CoNiAu2Sn4 (space group No. 12) by WC (remark: without LO-TO splitting) → highest Γ-point phonon frequency 237 1/cm
delta-titanium nitride, under uniaxial strain of +2% in the [001] direction, other dimensions fixed by GFN1-xTB (tight binding) (remark: without LO-TO splitting) → highest Γ-point phonon frequency 287 1/cm